Calculated properties

| Formula | Space group | System | Method | Remark | Result | experimental value |
|---|---|---|---|---|---|---|
| monoclinic ZrO$_2$ | P2$_1$/c, monoclinic | N at an interstitial site (N$_{i}$), net spin 1 μB at charge +4 and 0 μB at charge +3, in a metastable form at charge +4 | HISS | one charge is never the lowest (negative U); the host itself traps this carrier about as well; this method missed its lab check | ε(3+/4+) − E$_v$ 0.50 eV; E$_c$ − ε(3+/4+) 5.64 eV | - |
| zinc-blende CdTe | F-43m | Zr on Cd's site, net spin 0 μB at charge +2 and 1 μB at charge +1 | HSE06 | - | ε(1+/2+) − E$_v$ 0.85 eV; E$_c$ − ε(1+/2+) 0.66 eV | - |
| γ-InSe | - | Co at an interstitial site (Co$_{i}$) | DD-RSH-CAM | a lower state may be missing; less sure for a partly filled d or f shell; this method missed its lab check | ε(1+/2+) − E$_v$ 1.05 eV; E$_c$ − ε(1+/2+) 0.39 eV | - |
| InAl3As4 | P-43m | Pb on Al's site, an ordered alloy | DD-RSH-CAM | spin-orbit coupling matters here, and is left out; this method missed its lab check | ε(0/1+) − E$_v$ 1.51 eV; E$_c$ − ε(0/1+) 0.75 eV; ε(1-/0) − E$_v$ 1.87 eV; E$_c$ − ε(1-/0) 0.38 eV | - |
| zinc-blende GaAs | - | Cu at the Ga position (Cu$_{Ga}$), net spin 2 μB at charge 0 and 1 μB at charge -1 | HISS | this method missed its lab check | ε(1-/0) − E$_v$ 0.24 eV; E$_c$ − ε(1-/0) 1.48 eV | GaAs (F-43m): defect level above the valence band 0.19 eV (for Cu, acceptor, one of five levels), defect level above the valence band 0.24 eV (for Cu, acceptor, one of five levels) |
| Si2CN4 | Aea2 | interstitial Ni | HSE06 | a lower state may be missing; less sure for a partly filled d or f shell; the host's gap may be too narrow; this method missed its lab check | ε(2-/1-) − E$_v$ 4.45 eV; E$_c$ − ε(2-/1-) 1.34 eV | - |
| orthorhombic ordered Mg$_{0.5}$Zn$_{0.5}$O | Pmc2$_1$, orthorhombic | As at the Mg position (As$_{Mg}$), an ordered alloy | HSE06 | the host's gap may be too narrow | ε(1+/3+) − E$_v$ 1.98 eV; E$_c$ − ε(1+/3+) 1.88 eV | - |
| zinc-blende BP | - | K at the B position (K$_{B}$) | DD-RSH-CAM | not converged with the cell's size | ε(0/1+) − E$_v$ 0.82 eV; E$_c$ − ε(0/1+) 1.13 eV; ε(1-/0) − E$_v$ 1.14 eV; E$_c$ − ε(1-/0) 0.81 eV; ε(2-/1-) − E$_v$ 1.65 eV; E$_c$ − ε(2-/1-) 0.30 eV | - |
| monoclinic InGaZnO$_4$ | P2/m, monoclinic | defect pair of the In vacancy and Mg at the Zn position (V$_{In}$–Mg$_{Zn}$), with its cations ordered, on the In site with 6 O neighbours at a mean 2.19 Å, net spin 1 μB at charge 0 and 2 μB at charge -1, in a metastable form at charge 0 | DD-r2SCAN | the same atoms are lower as another defect; may be a broken-symmetry spin state; the pair isn't bound at some charges | ε(1-/0) − E$_v$ 0.74 eV; E$_c$ − ε(1-/0) 3.34 eV | - |
| W dissolved interstitially in amorphous silicon nitride SiN:H with 20% H | - | mean over cells' lowest sites | HSE06 on r2SCAN geometries | not checked against measurements; the glass is a bond-switching model; the guest binds to a flaw of the glass in some cells | ε(2+/4+) − E$_v$ 0.63 eV | - |
| an adatom of Te on free-standing monolayer 2H-WSe2 | - | - | r2SCAN+rVV10 | depends on the cell's size; such values missed their lab check | ε(0/1+) − E$_v$ -0.28 eV; E$_c$ − ε(0/1+) 1.99 eV; vacuum-referenced (+1/0) charge transition level -5.63 eV | - |
| monoclinic ordered In$_{0.125}$Al$_{0.875}$N | Cm, monoclinic | K at the Al position (K$_{Al}$), an ordered alloy, on the 2a site with 4 N neighbours at a mean 1.91 Å | HSE06 | a lower state may be missing; the host's gap may be too narrow | ε(0/1+) − E$_v$ 0.88 eV; E$_c$ − ε(0/1+) 3.66 eV; ε(1-/0) − E$_v$ 1.35 eV; E$_c$ − ε(1-/0) 3.19 eV | - |
| cubic Sc$_2$O$_3$ | - | Si at an interstitial site (Si$_{i}$) | G0W0@r2SCAN + r2SCAN relaxation energies | a lower state may be missing; a charge may not be stable; the host's gap may be too narrow; the carriers probably lie mostly on the host's atoms; not converged with the cell's size; not checked against measurements | ε(1+/2+) − E$_v$ 4.97 eV | - |
| fluorite CeO$_2$ | - | Zr at the Ce position (Zr$_{Ce}$) | DD-RSH-CAM | less sure for a partly filled d or f shell; r2SCAN misplaces the host's 4f levels | ε(2+/3+) − E$_v$ 1.35 eV; E$_c$ − ε(2+/3+) 3.78 eV; ε(0/2+) − E$_v$ 1.91 eV; E$_c$ − ε(0/2+) 3.23 eV | - |
| cubic MgO | Fm$\bar{3}$m, cubic | defect pair of Ti at the Mg position and B at the Mg position (Ti$_{Mg}$–B$_{Mg}$), in its lowest form at each charge | r2SCAN | not checked against measurements | ε(2+/3+) − E$_v$ 2.55 eV; pressure coefficient of the (+3/+2) charge transition level with respect to the valence band edge -8 meV/GPa; ∂(E$_{CBM}$ − ε(+3/+2))/∂P 69 meV/GPa | - |
| 1T-HfS2 | P-3m1 | Ti on Hf's site | G0W0@r2SCAN + r2SCAN+rVV10 relaxation energies | less sure for a partly filled d or f shell; not converged with the cell's size; not checked against measurements | ε(1-/0) − E$_v$ 1.73 eV | - |